First-principles data

| crystal | system | method | remark | result |
|---|---|---|---|---|
| clean (111) facet of Cu | H2 adsorbed on a full inhibitor layer of CF3COOH (bound by CF3COOH → C2O2F3* + ½ H2; 6.1 per nm²), lateral cell area: 1.48 nm² | optB88-vdW//r2SCAN+rVV10 | r2SCAN+rVV10 missed its lab check on layers' densities and losses | adsorption energy for molecular (undissociated) adsorption, negative if favorable 0.12 eV |
| bare Mo(110) | (2,4-dimethylpentadienyl)(ethylcyclopentadienyl)ruthenium adsorbed, 1.12 nm² cell | r2SCAN+rVV10 | crowded by its periodic images; the adsorbed molecule has a nearly broken bond | entropy change on adsorption (harmonic approximation, 250 °C, 1 bar) -209 J/(mol K) |